Calculated properties

We ran HSE06 on Rh5Ni3 in I-4m2 and found that its net magnetic moment is 1.0 μB/atom. We ran HSE06 on SnCu3O4 in Pc and found that its net magnetic moment is 0.1 μB/atom. We ran r²SCAN+rVV10 on LuCr2AlO6 in R3 and found that its net magnetic moment is 0.6 μB/atom. We ran LDA on VBr3 in C2/m and found that its net magnetic moment is 0.5 μB/atom. We ran MGGAC on V3SnO8 in P2 ((100) biaxial strain, ε = +2.25%) and found that its net magnetic moment is 0.2 μB/atom. When Ca3MnBi2O9 in P-3m1 is calculated with HSE06, the net magnetic moment is 0.2 μB/atom. When Hf2Mo2TiO10 in R3m is calculated with MS1, the net magnetic moment is 0.3 μB/atom. We ran LDA (VWN) on Co2AuSn in P4/mmm (+1% biaxial strain in the (100) plane) and found that its net magnetic moment is 0.3 μB/atom. When C8H28F6N2O4V2 in P-1 is calculated with r²SCAN+rVV10, the net magnetic moment is 0.0 μB/atom. When CrCoFe6Pt2Ni6 in Cm is calculated with PBEsol (remark: doubtful), the net magnetic moment is 1.1 μB/atom. When Ni7CuN2 in P4/mmm (on the lattice of Mn7CuN2) is calculated with HSE06, the net magnetic moment is 0.5 μB/atom. We ran PBE+U on KYNi6O8 in R-3 and found that its net magnetic moment is 0.0 μB/atom. We ran PBEsol on VBBiO in P4/nmm and found that its net magnetic moment is 0.4 μB/atom. When Mg3MnO4 in Cmmm is calculated with r2SCAN, the net magnetic moment is 0.0 μB/atom. When Ba2SrCoSe6 in Fm-3m is calculated with PBEsol, the net magnetic moment is 0.1 μB/atom. When Nb2Mn4GeSi in P4/mmm is calculated with HSE06, the net magnetic moment is 0.2 μB/atom. We ran rVV10 on RhNi4 in I4/mmm and found that its net magnetic moment is 0.7 μB/atom. We ran HISS on Na2VS2F in C2/m (applied [010]–[100] shear of +3.38%) and found that its net magnetic moment is 0.0 μB/atom. We ran PBEsol on Ag2CoI4 in P-42m (two-up, one-down spin sequence) and found that its net magnetic moment is 0.1 μB/atom. When FePt6In in P4/mmm is calculated with BEEF-vdW, the net magnetic moment is 0.6 μB/atom. When Pt3Ni3Cd2 in Pmmm is calculated with LDA, the net magnetic moment is 0.2 μB/atom. We ran WC on Mn2PtPdNi4 in Pmm2 and found that its net magnetic moment is 1.2 μB/atom. We ran r2SCAN on Mo3Co3Ru2 in Pmm2 and found that its net magnetic moment is 0.7 μB/atom. We ran optB88-vdW+SOC on L12 Fe3Ga in Pm-3m (+2% [110] uniaxial strain, lateral dimensions fixed) and found that its net magnetic moment is 1.7 μB/atom. We ran r²SCAN+rVV10 on AgNiRhCl6 in P-31m and found that its net magnetic moment is 0.2 μB/atom. We ran PBEsol on TaCo in P4/nmm (remark: doubtful: it relaxed to a cell whose proportions differ from the given one's by over 8%) and found that its net magnetic moment is 0.1 μB/atom. When Co3Pd in Imm2 is calculated with PBEsol, the net magnetic moment is 1.4 μB/atom. As measured, Mn3Ga (cubic D0_3, Fm-3m) has a saturation moment per atom of 0.133 μB (film, 300 K, on V-buffered MgO, possible atomic disorder). We ran LDA on cubic Mn3Ga in Fm-3m and found that its net magnetic moment is 0.0 μB/atom. We ran HSE06 on CrN in I4/mmm ((110) biaxial strain, ε = -2%) and found that its net magnetic moment is 0.0 μB/atom. We ran r2SCAN on PuI3 in P63/m and found that its net magnetic moment is 1.2 μB/atom. We ran PBEsol on Ta2VO6 in P4_2/mnm (remark: not the ground state) and found that its net magnetic moment is 0.3 μB/atom. When Co2Ag2Ir3 in Cm is calculated with HSE06 (remark: doubtful: it relaxed to a cell whose proportions differ from the given one's by over 8%), the net magnetic moment is 0.9 μB/atom.